Computed values

Calculations on ordered MgS₀.₅Te₀.₅ (P3m1) (+0.75% (0001) biaxial strain) with PBEsol on HSE06 bands + SOC (remark: doubtful) yield a 300 K hole mobility in the direction normal to the strained plane of 1.471 cm²/Vs.
Calculations on ScGeSbTe4 (R3m) with MS2 yield a calculated electronic band gap of 0.00 eV.
Calculations on CaN2Cl2 (C2/m) (+0.8% biaxial strain in the (001) plane) with HSE06+D3 yield a frequency of the lowest Γ-point optical mode (negative values denote imaginary frequencies) of 32.40 1/cm.
Calculations on Sn5Ge4Si (Imm2) (at 4 GPa) with r2SCAN meta-GGA yield a frequency of the lowest Γ-point optical mode (negative values denote imaginary frequencies) of 32.02 1/cm.
With SevenNet-l3i5 (machine-learned potential), we obtain for Zr4N2AsSb (P-6m2) (remark: doubtful: it relaxed to a cell whose proportions differ from the given one's by over 8%) a ΔE_f of -1.27 eV per atom.
With PET-MAD-S 1.6 (machine-learned potential), we obtain for Cl₆Cs₂HgPb (Fm3̄m) a frequency of the lowest Γ-point optical mode (negative values denote imaginary frequencies) of -51.65 1/cm.
With DFT (PBEsol), we obtain for Ag₂PdSc₃ (P4/mmm) a frequency of the lowest Γ-point optical mode (negative values denote imaginary frequencies) of 75.57 1/cm, a phonon-limited basal-plane resistivity at 300 K of 20.47 μΩ-cm, a c-axis ρ_e-ph at 300 K of 26.27 μΩ-cm, an electron-phonon coupling parameter of 0.421 and a mean free path of electrons at 300 K of 4.616 nm.
With r2SCAN meta-GGA, we obtain for RuW (Pmma) a density of states N(E) averaged over approximately E_F ± 0.2 eV of 0.997 states/eV per atom, an average v_F of 3.911 10⁵ m/s, an intraband plasma frequency ω_p (isotropic average) of 6.556 eV and an orientation-averaged ρλ product of 6.177 10⁻¹⁶ Ω m².
With DFT (PBEsol), we obtain for AuBr₂ClCs₄ (P2/m) a VRH shear modulus G of 5.64 GPa, a Hill Young's modulus E_H of 14.67 GPa, a Poisson's ratio from the Hill-averaged bulk and shear moduli of 0.300, a polycrystalline longitudinal sound velocity of 2.148 km s⁻¹, a S-wave velocity of the polycrystalline material of 1.147 km s⁻¹ and a θ_D^el of 107.5 K.
Calculations on ordered Hf₀.₅Ti₀.₅Se₂ (C2/m) with r2SCAN+rVV10 yield an atomic volume of 23.7 Å³ per atom.
With DFT (PBEsol), we obtain for OSc₂Zr (P6₃/mmc) a cell length a of 3.146 Å, a unit cell dimension c of 15.68 Å, a volumetric mass density of 4.870 g/cc and an average nearest-neighbor distance of 2.448 Å.
Calculations on AlLaS₂ (Pmn2₁) with PET-OMat-S (machine-learned potential) yield an atomic volume of 21.8 Å³ per atom.
Calculations on H₆PdSr (R3̄m) (-1.5% strain applied along the [0001] axis) with DFT (PBEsol) yield an atomic volume of 9.8 Å³ per atom.
Calculations on ReS₃TaTe (P3m1) with optB86b-vdW yield a density of states N(E) averaged over approximately E_F ± 0.2 eV of 0.915 states/eV per atom and a maximum local spin moment of 0.006 μB.
With DFT-LDA, we obtain for NiRhY₂ (P4/mmm) (remark: doubtful) a density of states N(E) averaged over approximately E_F ± 0.2 eV of 0.533 states/eV per atom.
Calculations on cesium magnesium iodide (CsMgI₃) (P6₃/mmc) with vdW-DF3-opt1 yield a calculated minimum direct band gap of 3.139 eV. In experiments on CsMgI3 (P63/mmc), the band gap is 4.8 eV (CsNiCl3 type, approximate value).